Computed values

Q: What does DFT-PBEsol give for half-Heusler MgNiSb?
A: The bulk modulus is 93 GPa.

Q: What does DFT-PBE give for zinc-blende ZnS (F-43m)?
A: The bulk modulus is 68 GPa.
Measurements on it find a bulk modulus of 76.9 GPa (sphalerite).